Calculated properties

| Crystal | Space group | Functional | Bandwidth of hyperbolic dispersion [eV] | Absorptive part ε2 of the interband dielectric function averaged from 800 to 2500 nm |
|---|---|---|---|---|
| rhombohedral ScCl | R-3m | r2SCAN+rVV10 | 0.19 | 4.4 |
| tetragonal Ga5In3Sr2 | P-4m2 | r2SCAN meta-GGA | 0.00 | 32 |
| monoclinic AuCuPtLa2 | P21/m | r2SCAN meta-GGA | 0.00 | 40 |
| tetragonal InAuPt2 | P4/mmm | r2SCAN meta-GGA | 0.00 | 45 |
| orthorhombic SrPF | Cmcm | r2SCAN meta-GGA | 2.24 | 5.6 |
| hexagonal Zn6Au3Ba2 | P-62m | r2SCAN meta-GGA | 0.00 | 45 |
| tetragonal Ga6Mg | P4/nbm | r2SCAN meta-GGA | 0.00 | 75 |
| rhombohedral Rh2NiLa | R-3m | r2SCAN meta-GGA | 0.00 | 59 |
| tetragonal In2Mg9Ba | I41/amd | r2SCAN meta-GGA | 0.00 | 61 |
| rhombohedral AlGa3Zn3 | R-3 | r2SCAN meta-GGA | 0.00 | 78 |
| CrNi2Ir | P4/mmm | r2SCAN meta-GGA | 0.00 | 51 |
| orthorhombic In3Pd2Sc | Pmc21 | r2SCAN meta-GGA | 0.04 | 50 |
| LaIrCuGa5 | Imm2 | r2SCAN meta-GGA | 0.00 | 43 |
| orthorhombic SnNi2As | Pmmn | r2SCAN meta-GGA | 0.00 | 26 |
| trigonal AgSb2 | P-3m1 | r2SCAN+rVV10 | 0.00 | 33 |
| Pt12In3Bi | P4/mmm | r2SCAN meta-GGA | 0.00 | 36 |